{"formula": "pristine Ru(0001)", "case": "reaction HfCp2Me2 → C12H15Hf* + H* (by C-H scission; HfCp2Me2 = bis(cyclopentadienyl)dimethylhafnium) at a full inhibitor layer of 3-hexyne (bound by hexyne → C6H9* + ½ H2; 3.2 per nm²), less one molecule per cell,, 1.57 nm² of surface per supercell", "xc": "r2SCAN+rVV10", "Bader charge of the reacting Ru atom at the transition state [e]": 0.10, "Bader charge of the reacting C atom at the transition state [e]": -0.24, "Bader charge of the reacting H atom at the transition state [e]": -0.02}